First-principles data

- amorphous phase of In-Ga-Zn-O with 3:2:1 cation stoichiometry, O atom (bonded to 1 In and 3 Zn; 3.23 Å from the defect) at an O vacancy with one H 6.8 Å away (charge +1; as H on metal; the missing O was bonded to 2 In, 1 Ga and 1 Zn; the metals nearest to the vacant site are Zn at 1.9 Å, In at 1.9 Å, Ga at 2.3 Å, In at 2.5 Å and In at 3.4 Å): LAK on r2SCAN geometries (remark: such values missed their lab check; a learned potential made the glass; includes a lasting rearrangement of the glass) ¹⁷O quadrupole coupling constant (C_Q) -2.70 MHz
- P-doped GaSb (F-43m, 5.5×10²⁰ cm⁻³, 3.12% of Sb sites substituted), periodically repeated neutral impurity, at the pure host's r2SCAN+rVV10 lattice constants, SOC not included: TASK on r2SCAN geometries (remark: not checked against measurements) VBM energy of the doped crystal relative to the pristine VBM, after alignment at the host cores -0.031 eV, valence-band-edge spectral weight after doping 98 %, projection of the VBM state onto P 1.1 %, CBM energy of the doped crystal relative to the pristine CBM, after alignment at the host cores -0.076 eV, Bloch spectral weight of the CB edge 98 %, P share of the CB edge 3.1 %